First-principles data

## Ca₂MgSe₃ (calcium magnesium selenide) in Immm, (100)-oriented surface, 4.0 Å film
HSE06 results
ionization potential: 5.4 eV

## Mg2Cd2Se3Te in R3m, (11-20) surface, 8.7 Å film
r²SCAN results
ionization potential: 5.9 eV